Calculated properties

According to r2SCAN+rVV10, tetragonal MgF$_{2}$(101)/tetragonal FeF$_{2}$(101) has a work of interfacial separation of 1.69 J m⁻², a minimum distance across the interface d$_{min}$ of 1.98 angstrom and an interface dipole potential of -0.111 eV. At the r2SCAN+rVV10 level, cubic GaAs(110)/cubic SrZrO$_{3}$(110), coincidence cell 4 shows a work of interfacial separation of 0.781 J m⁻², a minimum distance across the interface d$_{min}$ of 1.87 angstrom and an interface dipole potential of 1.75 eV. At the r2SCAN+rVV10 level, cubic Xe(100)/cubic Ge(110), coincidence cell 2 shows a work of interfacial separation of 0.138 J m⁻², a minimum distance across the interface d$_{min}$ of 3.99 angstrom and an interface dipole potential of -0.171 eV. At the r2SCAN+rVV10 level, cubic CaS(100)/cubic KMgF$_{3}$(100) shows a work of interfacial separation of 1.02 J m⁻², a minimum distance across the interface d$_{min}$ of 2.54 angstrom and an interface dipole potential of 0.396 eV. At the r2SCAN+rVV10 level, tetragonal In(110)/tetragonal Nb$_{4}$N$_{5}$(001) shows a work of interfacial separation of 0.925 J m⁻², a minimum distance across the interface d$_{min}$ of 3.10 angstrom and an interfacial contact potential of 1.11 eV. According to r2SCAN+rVV10, cubic HoTl(100)/hexagonal SrCuAs(10-10) (remark: this method failed a lab check: work of separation) has a work of interfacial separation of 1.83 J m⁻². According to r2SCAN+rVV10, P42/mnm FeF2(001) on P-4m2 CdZnTe2(001) [zincblende (100)] has a work of interfacial separation of 0.680 J m⁻², a minimum distance across the interface d$_{min}$ of 2.09 angstrom and an interface dipole potential of -0.373 eV. At the r2SCAN+rVV10 level, R-3m Bi4Se3(0001) on I-42m Cu2CdSnTe4(101) (remark: this method failed a lab check: work of separation) shows a work of interfacial separation of 0.426 J m⁻². At the r2SCAN+rVV10 level, Fm-3m CaSe(100) on R-3m Ca2AsI(10-14) shows a work of interfacial separation of 0.351 J m⁻², a minimum distance across the interface d$_{min}$ of 3.07 angstrom and an interface dipole potential of -0.0539 eV. At the r2SCAN+rVV10 level, cubic Li(111)/cubic HoTe(100), coincidence cell 2 shows a work of interfacial separation of 0.902 J m⁻², a minimum distance across the interface d$_{min}$ of 2.69 angstrom and an interfacial contact potential of -0.424 eV. At the r2SCAN+rVV10 level, P-421m BaSe3(100) on P63/mmc WSe2(0001) shows a work of interfacial separation of 0.267 J m⁻², a minimum distance across the interface d$_{min}$ of 3.10 angstrom and an interface dipole potential of 0.106 eV. At the r2SCAN+rVV10 level, cubic Nb(110)/cubic HfN(100), coincidence cell 2 shows a work of interfacial separation of 2.85 J m⁻², a minimum distance across the interface d$_{min}$ of 2.33 angstrom and an interfacial contact potential of 2.53 eV. According to r2SCAN+rVV10, cubic Al(111)/hexagonal Zr$_{2}$InN(0001) has a work of interfacial separation of 3.51 J m⁻², a minimum distance across the interface d$_{min}$ of 2.77 angstrom and an interfacial contact potential of -0.412 eV. According to r2SCAN+rVV10, cubic TiRe(111)/cubic Cu(111) has a work of interfacial separation of 3.70 J m⁻², a minimum distance across the interface d$_{min}$ of 2.37 angstrom and an interfacial contact potential of -0.517 eV. At the r2SCAN+rVV10 level, cubic TbAs(100)/cubic TiN(100), coincidence cell 2 shows a work of interfacial separation of 0.914 J m⁻², a minimum distance across the interface d$_{min}$ of 2.61 angstrom and an interfacial contact potential of 1.15 eV. According to r2SCAN+rVV10, P-3m1 ZrS2(0001) on I41/amd HfSiO4(101) has a work of interfacial separation of 0.514 J m⁻², a minimum distance across the interface d$_{min}$ of 2.75 angstrom and an interface dipole potential of -0.458 eV.